DFT results

Formula; Space group; System; Theory; Result
Hf3TaAl2C2; P3m1, trigonal; -; r²SCAN; mean density of states in a window of roughly ±0.2 eV centred on E_F 0.318 states/eV per atom
Zr2Ir; I4/mcm, tetragonal; strained +3% in shear between [100] and [001]; OFR2; "mean density of states in a window of roughly ±0.2 eV centred on E_F 1.129 states/eV per atom; elastic strain energy 2.059 meV atom⁻¹; stress in shear 1.093 GPa"
NbAl7; Fm-3m, cubic; -; vdW-DF-C09; mean density of states in a window of roughly ±0.2 eV centred on E_F 0.599 states/eV per atom
Cu2ZnSnSe2Te2; Fmm2, orthorhombic; -; PBEsol; "mean density of states in a window of roughly ±0.2 eV centred on E_F 0.116 states/eV per atom; polycrystalline shear modulus in the Voigt-Reuss-Hill approximation 23.17 GPa; isotropic Young's modulus in the Voigt–Reuss–Hill (VRH) scheme 61.47 GPa; ν_VRH 0.326; polycrystalline longitudinal elastic wave velocity v_l 3.886 km/s; speed of sound (shear waves, polycrystal) 1.973 km/s"
LiSnP; P63mc, hexagonal; at the lattice parameters of LiZnP; optPBE-vdW; mean density of states in a window of roughly ±0.2 eV centred on E_F 0.262 states/eV per atom
1T-niobium(IV) telluride; -; +2.25% uniaxial deformation along [11-20]; LDA; "mean density of states in a window of roughly ±0.2 eV centred on E_F 0.698 states/eV per atom; mean Fermi speed 4.152 10⁵ m/s"
Ni2Zn2Ge; P-3m1, trigonal; -; PBEsol; "mean density of states in a window of roughly ±0.2 eV centred on E_F 0.433 states/eV per atom; polycrystalline shear modulus in the Voigt-Reuss-Hill approximation 59.44 GPa; isotropic Young's modulus in the Voigt–Reuss–Hill (VRH) scheme 156.3 GPa; stiffness matrix element C11 228.9 GPa; stiffness matrix element C12 118.0 GPa; stiffness matrix element C13 83.17 GPa"
PdNiGe; P4/nmm, tetragonal; -; AM05; mean density of states in a window of roughly ±0.2 eV centred on E_F 0.158 states/eV per atom
LaPt4Zn2; I4/mmm; on the lattice of LaNi4Zn2; r2SCAN+rVV10; mean density of states in a window of roughly ±0.2 eV centred on E_F 0.411 states/eV per atom
A15 Cr3Pt; Pm-3n, cubic; at p = 3 GPa; MS-B86bl; mean density of states in a window of roughly ±0.2 eV centred on E_F 1.427 states/eV per atom
Zr2HfC2N; P-3m1, trigonal; -; HSE06; mean density of states in a window of roughly ±0.2 eV centred on E_F 0.139 states/eV per atom
NbMn4Mg; F-43m, cubic; -; LDA; "mean density of states in a window of roughly ±0.2 eV centred on E_F 1.444 states/eV per atom; maximum atom-resolved spin moment 0.000 μ_B; near-E_F spin polarization -4.36 %"